| formula | symmetry | case | observed | functional | remark | result |
|---|---|---|---|---|---|---|
| clausthalite (PbSe) | - | sheared by +1.8% between the [001] and [110] axes | unstrained PbSe (rocksalt, Fm-3m): smallest direct gap 0.29 eV (300 K) | HSE06 hybrid DFT | - | theoretical minimum direct band gap 0.775 eV; elastic strain energy 0.565 meV atom⁻¹; τ 0.342 GPa |
| Ba2La4O7S | R3m, rhombohedral | biaxially strained by +3% in the (0001) plane | - | PET-OMAD-S+D3(BJ) (machine-learned potential) | - | elastic strain energy 9.035 meV atom⁻¹; average in-plane stress (σxx + σyy)/2 (tensile > 0) 2.452 GPa |
| As3In5NSb | R3m, rhombohedral | external pressure of 2 GPa | - | DFT (PBEsol) | without LO-TO splitting | highest-frequency Γ mode without LO–TO splitting 505 1/cm |
| In3Pd2 | P-3m1, trigonal | biaxially strained by -2.4% in the (0001) plane | - | SCAN | doubtful: the k-mesh, or the interpolation on it, may be too coarse | elastic strain energy 17.23 meV atom⁻¹; average in-plane stress (σxx + σyy)/2 (tensile > 0) -5.675 GPa |
| LiN3 | I4/mcm, tetragonal | - | - | DFT (PBEsol) | - | average ε∞ 3.432; static refractive index n(0) averaged over directions 1.852; optical anisotropy Δn (ne − no) -0.415 |
| Cu2Nb | I4/mmm, tetragonal | - | - | PET-OMat-S (machine-learned potential) | - | formation energy from the elements 0.08 eV atom⁻¹ |
| AlCoSi | F-43m, cubic | - | - | HSE06 hybrid DFT | - | theoretical bandgap energy 0.00 eV |
| PtHgF6 | R-3 | - | - | r2SCAN+rVV10 | - | effective mass of electrons 2.18 m0 |
| Na2Ni3Se4 | Fmmm, orthorhombic | - | - | r2SCAN meta-GGA | - | highest Γ-point phonon frequency of the simulation cell 314.9 1/cm |
| WTi2VC4 | Pmm2 | on the lattice of WMo2VC4 | - | r2SCAN meta-GGA | - | near-Fermi-level density of states (DOS, window half-width ≈ 0.2 eV) 0.797 states/eV per atom |
| AgCuIn2Te4 | I-42m, tetragonal | biaxially strained by +1% in the (001) plane | - | B3LYP | - | theoretical bandgap energy 0.88 eV |
| Pb2Hg2Zn3Te7 | R3m | on the lattice of Cd2Hg2Zn3Te7 | - | r2SCAN meta-GGA | - | lowest Γ-point phonon frequency excluding acoustic modes (imaginary reported as negative) -26.48 1/cm |
| Gd3In3Pd2Rh4 | Imm2, orthorhombic | - | - | HSE06 hybrid DFT | - | volume 18.8 Å³ per atom |
| AsPRh3 | I2_12_12_1, orthorhombic | - | - | HSE06 hybrid DFT | doubtful: the cell and its end members may not have kept one structure | E_mix (ref. Rh3P2 and Rh3As2, both P-4m2) 3.430 meV atom⁻¹ |
| Al4CaCd | F-43m, cubic | - | - | DFT (PBEsol) | - | lowest Γ-point phonon frequency excluding acoustic modes (imaginary reported as negative) 66.02 1/cm; electron mean free path at 300 K 5.851 nm |
| AgSr | Pm-3m, cubic | constrained to the SrMg lattice | - | DFT-LDA | - | near-Fermi-level density of states (DOS, window half-width ≈ 0.2 eV) 0.894 states/eV per atom; Fermi velocity averaged over the Fermi surface 5.520 10⁵ m/s |
| BaMg2O3 | Immm, orthorhombic | ε_biax = +1.6% in the (100) plane, all other strains zero | - | r2SCAN meta-GGA | - | average nearest-neighbor distance 2.173 angstrom; smallest first-neighbour distance of barium 2.776 angstrom; longest Ba bond length in the first coordination shell 2.931 angstrom |
| AlAsCdSe | R3m, rhombohedral | ε_biax = -3% in the (0001) plane, all other strains zero | - | DFT (PBEsol) | - | elastic strain energy 21.32 meV atom⁻¹; average in-plane stress (σxx + σyy)/2 (tensile > 0) -4.780 GPa |
| ordered InAs0.5P0.25Sb0.25 | I-4, tetragonal | biaxially strained by +2% in the (001) plane | - | HSE06 hybrid DFT | - | theoretical bandgap energy 0.27 eV |
| Ag2Sn | Cmcm, orthorhombic | - | - | PET-OMAD-S (machine-learned potential) | doubtful: it relaxed to a cell whose proportions differ from the given one's by over 8% | volume 19.0 Å³ per atom |
| VCu3Zn2 | P4/mmm | - | - | r2SCAN meta-GGA | - | near-Fermi-level density of states (DOS, window half-width ≈ 0.4 eV) 0.502 states/eV per atom; highest Γ-point phonon frequency of the simulation cell 263.6 1/cm |
| KS3Tl | Cmc2_1, orthorhombic | - | - | evGW@r2SCAN | - | theoretical minimum direct band gap 2.464 eV |
| C2LiLuO6 | R-3, rhombohedral | - | - | DFT (PBEsol) | without LO-TO splitting | highest-frequency Γ mode without LO–TO splitting 1433 1/cm |
| Ag2O4SiZn | Pc, monoclinic | uniaxial strain ε = -0.5% along [001] | - | DFT (PBEsol) | - | lowest Γ-point phonon frequency excluding acoustic modes (imaginary reported as negative) 38.75 1/cm |
| AuBiOTe | Cmme | at 1.5 GPa | - | vdW-DF3-opt1 | - | theoretical bandgap energy 0.00 eV |
| Ag2La2SiZn | P3m1, trigonal | - | - | DFT (PBEsol) | - | single-crystal elastic constant C33 69.89 GPa; single-crystal elastic constant C44 2.80 GPa; intraband plasma frequency ωp (isotropic average) 3.073 eV; ωp (basal plane) 3.004 eV; free-carrier plasma energy in the c direction 3.208 eV; direction-averaged ρλ 16.38 10⁻¹⁶ Ω m² |
| Au3Ta | P4/mmm, tetragonal | - | - | DFT (PBEsol) | - | single-crystal elastic constant C13 172.1 GPa; single-crystal elastic constant C33 232.6 GPa; single-crystal elastic constant C44 71.19 GPa; ν_VRH 0.381; aggregate compressional wave velocity VP 3.689 km s⁻¹; polycrystalline transverse sound velocity 1.618 km s⁻¹ |
| AuBaP3Si2 | P2_1/m, monoclinic | - | - | DFT (PBEsol) | - | volume 22.5 Å³ per atom |
| AgAu5Si | P4/mmm, tetragonal | - | - | PET-OMAD-S (machine-learned potential) | - | lowest Γ-point phonon frequency excluding acoustic modes (imaginary reported as negative) 52.21 1/cm |
| VFeCoAl | F-43m | - | - | DFT (PBEsol) | - | total magnetic moment per atom 0.23 μ_B/atom |
| K2GaO2F | P-3m1 | - | - | DFT-LDA | doubtful: it includes the strain energy of another functional's geometry | formation energy from the elements -2.26 eV atom⁻¹ |
| RuSi | C2/m, monoclinic | - | - | DFT-LDA | - | near-Fermi-level density of states (DOS, window half-width ≈ 0.2 eV) 0.971 states/eV per atom; Fermi velocity averaged over the Fermi surface 2.996 10⁵ m/s |